Simulation summary

[r²SCAN] Ag2CuAu9 (space group #65), at 4 GPa: volume = 16.6 Å³ per atom
[HSEsol] Pb6Pt2SrBa (space group #38): theoretical bandgap energy = 0.00 eV
[WC] Cr3B4 (space group #71): N(E) within ~0.2 eV of EF = 0.645 states/eV per atom
[PET-OMAD-S (machine-learned potential)] CuCsSe (space group #194): G_VRH = 26.30 GPa, E_VRH = 64.67 GPa, elastic stiffness coefficient c11 = 89.62 GPa, elastic stiffness coefficient c12 = 27.69 GPa, elastic stiffness coefficient c13 = 17.54 GPa, elastic stiffness coefficient c33 = 61.90 GPa
[GGA-PBEsol] NaLaTi2O6 (sodium lanthanum titanate) (space group #123), at 10 GPa: volume = 11.0 Å³ per atom
[WC] Sc2BC2 (space group #139), -0.75% biaxial strain in the (001) plane: N(E) within ~0.2 eV of EF = 0.363 states/eV per atom
[HSE06] Au2WS4 (space group I-42m): theoretical bandgap energy = 1.20 eV
[HSE03] Ru3Zr3Si2Ge (space group #174) (remark: doubtful: it includes the strain energy of another functional's geometry): energy per atom referenced to the P-62m-ordered phase with 50% unlike pairs = -54.94 meV/atom
[PET-OMat-S (machine-learned potential)] NbLi3S2Se2 (space group #35): volume = 29.6 Å³ per atom
[r²SCAN] LiO2Cl (space group #63) (remark: doubtful): directional harmonic mean hole mass ⟨1/mh*⟩⁻¹ = 4.166 m0
[HSE06] PtCu5 (space group P4/mmm): theoretical bandgap energy = 0.00 eV
[PET-MAD-S 1.6 (machine-learned potential)] FrLiHgS2 (space group I-4m2) (remark: without LO-TO splitting): maximum zone-center phonon frequency (no LO-TO splitting) = 285 cm^-1
[r2SCAN+rVV10] TiWTe4 (space group #8): avg. NN distance at the Ti site (8 neighbors) = 2.840 Å
[GGA-PBEsol] Cu3Co (space group #65), on the lattice of CoPt3: net spin moment = 0.40 μ_B/atom
[optB88-vdW] In2CuNi2 (space group #164): theoretical bandgap energy = 0.00 eV
[rVV10] LaTiNi2Ge2 (space group P-3m1) (remark: doubtful: it includes the strain energy of another functional's geometry): E_f = -0.69 eV atom⁻¹
[SCAN+rVV10] Ni5Ba6Se15 (space group #155): N(E) within ~0.4 eV of EF = 0.570 states/eV per atom
[HSE06] Cd2Pd6B (space group Fm-3m) (remark: doubtful: it includes the strain energy of another functional's geometry): E_f = -0.55 eV atom⁻¹
[r2SCAN+D3(BJ)] Sc2GeBr2 (space group #166) (remark: doubtful: the gap is so narrow that the bands may be crossed or inverted): theoretical bandgap energy = 0.11 eV
[MACE-MPA-0 (machine-learned potential)] AlAuO2 (space group #33): volume = 14.4 Å³ per atom
[mBJ] Bi2SrO6 (space group #162), +2% uniaxial strain along [11-20]: median optical transition energy = 7.843 eV
[r²SCAN] NiFe2B (space group #82), -0.5% uniaxial strain along [001]: volume = 9.6 Å³ per atom
[HSE06] SrPdZnAs2 (space group I-4m2): N(E) within ~0.2 eV of EF = 0.356 states/eV per atom
[GGA-PBEsol] AgRbF6 (space group #148) (remark: doubtful: two programs disagree under PBEsol): directional harmonic mean hole mass ⟨1/mh*⟩⁻¹ = 4.733 m0
[TASK] Ni4CoMn3 (space group #123), +1.5% biaxial strain in the (001) plane: net spin moment = 1.94 μ_B/atom
[OFR2] In2PdPtLa (space group #129), +1.5% shear strain between [110] and [001]: theoretical bandgap energy = 0.00 eV
[PET-OMat-S (machine-learned potential)] Hg5SnS3TeSe2 (space group #8): volume = 26.7 Å³ per atom
[GGA-PBEsol] In5CuNi2 (space group #44), at 12 GPa: N(E) within ~0.2 eV of EF = 0.370 states/eV per atom
[LDA] RbNa5As2 (space group Immm): E_f = -0.43 eV atom⁻¹
[GFN1-xTB (tight binding)] Bi4Pb4Se5Te5 (space group #6): G_VRH = 19.96 GPa, E_VRH = 53.55 GPa, VRH Poisson's ratio = 0.341
[SG4] TaNi (space group Pm-3m) (remark: doubtful): mean Fermi speed = 3.429 10⁵ m/s
[GGA-PBEsol] Ta4VW5 (space group P4/mmm): volume = 16.1 Å³ per atom